Calculated properties

formula; space group; case; method; remark; result; expt.
L10 PdFe; -; -; PET-OMat-S (machine-learned potential); -; lowest q = 0 optical phonon frequency ν_opt (minus sign if imaginary) 163.7 cm⁻¹; -
GaAl5Sb6; Pm, No. 6; shear strain of +3.38% between the [010] and [100] directions; DFT (LDA); -; calculated band gap 0.69 eV; -
FeNiO2; P3m1; -1.2% biaxial strain in the (0001) plane; DFT-PBE; -; "lattice parameter along the a axis 2.973 Å; c-axis lattice parameter 14.89 Å; calculated density 6.404 g/cm^3; average nearest-neighbor distance 2.111 Å; shortest Fe–neighbor distance in the first coordination shell 2.113 Å; longest Fe–neighbour distance in the first coordination sphere 2.133 Å"; -
In3AlGa2P6; P31m, No. 157; -; DFT-PBEsol; doubtful; "average ε∞ 10.24; directionally averaged long-wavelength refractive index 3.200"; -
Sr2HfSnO6; I4/m, No. 87; biaxial ε∥ = +1.5%, (001) plane; PET-OMat-S (machine-learned potential); -; "strain energy 5.132 meV atom⁻¹; mean biaxial stress (tension positive) 3.888 GPa"; -
SiGe3C4; P-43m, No. 215; -; DFT-PBEsol; -; electron effective mass m* 0.38 m0; -
SiO2; P6_222, No. 180; (0001) biaxial strain, ε∥ = +2%, ε⊥ = 0; PW91; -; calculated band gap 5.38 eV; unstrained SiO2 (α-quartz, P3121): band gap 8.9 eV
InGaSSe; P-6m2, No. 187; at a pressure of 2 GPa; MACE-MPA-0+D3(BJ) (machine-learned potential); without LO-TO splitting; highest phonon wavenumber at q = 0 (without LO–TO splitting) 315 cm⁻¹; -
HfV4S5Se5; P3m1; at 1 GPa; rSCAN; -; "DOS within ~0.4 eV of EF 0.476 states/eV per atom; spin polarisation near the Fermi level 68.18 %; maximum site-projected spin moment 1.263 μB"; -
Cu3Au-type MnZn3; -; -; TPSS; not the ground state; net magnetization 0.65 Bohr magnetons per atom; -
TaCrAl10; P312, No. 149; -; DFT-PBE; doubtful; DOS within ~0.4 eV of EF 0.360 states/eV per atom; -
Cu2InGaSe4; I-4, No. 82; -; DFT-PBEsol; -; cell volume per atom 22.9 Å3/atom; -
Al3AgSn; Cm; -; DFT-PBEsol; -; DOS within ~0.2 eV of EF 0.395 states/eV per atom; -
PbPSe3; P21/c; -; PET-OMAD-S (machine-learned potential); -; cell volume per atom 25.3 Å3/atom; -
Ti4S5Se3; P3m1; -; PBE+D3(BJ); -; "calculated density 4.226 g/cm^3; average nearest-neighbor distance 2.470 Å; lattice parameter along the a axis 3.363 Å; c-axis lattice parameter 23.61 Å; average Ti-site bond length (6 nearest neighbors) 2.477 Å"; -
KLaHf2O6; Amm2, No. 38; -; WC; -; calculated direct gap Eg,dir 3.600 eV; -